Calculated properties

Zr₃Pd₃Al₂Ga in Ama2, No. 40
functional: OFR2
remark: doubtful: it includes the strain energy of another functional's geometry
relative energy vs. the Amm2 ordering with 33% heteroatomic pairs: 2.235 meV per atom